DFT results

Crystal; Case; Theory; Remark; Result
AgInS2(101) on a MgGeAs2(101) substrate, lattice match 2; -; r²SCAN+rVV10 with HSE06 band edges; this method missed its lab check; "valence band offset (AgInS2 relative to MgGeAs2) -0.51 eV; conduction band offset (AgInS2 relative to MgGeAs2) -0.57 eV"
C_P substitutional defect at the interface between TiN(001) and InP(001); 1.43 × 10¹⁴ atoms per square centimeter; r2SCAN meta-GGA; "the Fermi level reaches a band edge; an idealized interface; this method failed its lab check on Si and Ge"; Schottky barrier height change for electrons relative to the clean interface 0.89 eV
Cr(110)–Ti2N(110) interface; -; r²SCAN+rVV10; -; "interfacial cleavage energy 3.29 J/m²; Wad (capped at 2γ_metal) 3.29 J/m²; Young–Dupré contact angle 87 degrees; interface spacing 1.83 Å"
Mo5Si3(101)/ScAl3N4(010) [wurtzite (11-20)] interface; -; r²SCAN+rVV10; this method failed a lab check: work of separation; work of separation (WoS) 2.47 J/m²
Ge2ON2(110)/SiSe2(100) interface; -; r²SCAN+rVV10; -; "work of separation (WoS) 0.24 J/m²; shortest interatomic distance across the interface 2.61 Å; interfacial dipole 1.09 eV"
Ru5Si3(100)/Zr2Ni(101) interface; -; r²SCAN+rVV10; -; "work of separation (WoS) 4.94 J/m²; shortest interatomic distance across the interface 2.14 Å; ΔΦ (Ru5Si3 relative to Zr2Ni) 0.99 eV"
2D heterostructure HfS2/WSe2; -; r²SCAN+rVV10; -; "interfacial binding energy (Eb) 15.64 meV/Å^2; interlayer separation 3.473 Å; interfacial dipole 0.066 eV"
ZnSnP2(110) on a CdSiAs2(110) substrate; -; HSE06 hybrid DFT; not checked against measurements; "valence band offset (ZnSnP2 relative to CdSiAs2) -0.14 eV; conduction band offset (ZnSnP2 relative to CdSiAs2) 0.11 eV"
Sc3Si5/Si(111) Schottky junction, with interfacial S; -; r2SCAN meta-GGA; -; interfacial energy σ 0.29 J/m²
LiNbO2(0001) on a ferroelectric orthorhombic HfO2(210) substrate; -; r²SCAN+rVV10 with HSE06 band edges; -; "valence band offset (LiNbO2 relative to HfO2) 3.78 eV; conduction band offset (LiNbO2 relative to HfO2) 0.10 eV"
Co2Si/Si(111) Schottky junction, with interfacial Ge; -; r²SCAN with HSE06 band edges; this method failed its lab check; "electron barrier height 0.63 eV; hole barrier height 0.49 eV"
Tl3Hf on amorphous HfSiO4; -; r2SCAN meta-GGA; a learned potential made the glass; "vacuum WF of the gate electrode with the dielectric removed 3.616 eV; work of separation with slabs frozen at the interface geometry 0.359 J/m²"
Mo(110)/La2Hf2O7(110) interface; -; r²SCAN+rVV10; this method failed a lab check: work of separation; work of separation (WoS) 1.09 J/m²
crystalline TaTi on amorphous ZrO2 with 2 O/nm² between them; -; r2SCAN meta-GGA; "a learned potential made the glass; this method failed its lab check"; effective metal work function 3.588 eV
AuAl2/AlGaAs2(001) Schottky junction; -; r2SCAN meta-GGA; -; interfacial energy σ 0.97 J/m²
LuNiSb(100)/GdInO3(10-10) interface; -; r²SCAN+rVV10; -; "work of separation (WoS) 2.14 J/m²; shortest interatomic distance across the interface 1.95 Å; interfacial dipole 0.81 eV"